First-principles data

[DFT (r2SCAN)] WMnFe4 (space group F-43m, No. 216), neutral point defect v_Fe, 24-atom supercell: mean outward shift of the defect site's first shell of neighbours = -0.166 Å, largest shift of a host atom = 0.217 Å
[r²SCAN+D3(BJ)] Sn2Se3 (space group P-3m1, No. 164), 2D sheet, 2L: mean distance to the nearest neighbour = 2.773 Å, height between the outermost atoms = 15.98 Å, mean spacing of the layers = 9.450 Å